Calculated properties

| compound | case | theory | remark | ideal coercive field from the steepest point of the switching energy profile, forward [MV/cm] | ideal coercive field from the steepest point of the switching energy profile, backward [MV/cm] |
|---|---|---|---|---|---|
| orthorhombic Pca2_1 Hf0.5Zr0.5O2:Sr (3.12% of cation sites) with compensating vacancies on 1.56% and additional uncompensated vacancies on 1.56% of the O sites | zero stress, single Zr16Hf15SrO62 SQS, homogeneous polarization switching via Pbcm, O ions crossing the cation planes | PBEsol | the same calculation in r2SCAN+rVV10 missed its lab check; real films switch at far lower fields | 16.5 | 16.9 |
| wurtzite GaN doped with 8.33% In on the cation sites | +3% biaxially strained (0001) film, disorder represented by a single Ga44In4N48 SQS, concerted polarization flip through the flat-layered hexagonal structure | PBEsol | the same calculation in r2SCAN+rVV10 missed its lab check; real films switch at far lower fields | 32.6 | 32.5 |
| Ga-Lu co-doped wurtzite AlN with 8.33% Ga and 8.33% Lu on the cation sites | zero stress, single Al40Ga4Lu4N48 SQS, homogeneous polarization switching via the nonpolar h-BN-like phase | r2SCAN+rVV10 | this method missed its lab check; real films switch at far lower fields | 30.1 | 30.6 |
| polar orthorhombic (Pca21) Hf0.5Zr0.5O2 with Si on 3.12% of the cation sites and Ce on 3.12% of the cation sites | stress-free, one quasi-random Hf15Zr15SiCeO64 cell, uniform polarization reversal with the polar and spacer layers swapping roles | r2SCAN | the same calculation in r2SCAN+rVV10 missed its lab check; another path to the same state is lower; real films switch at far lower fields | 10.3 | 11.2 |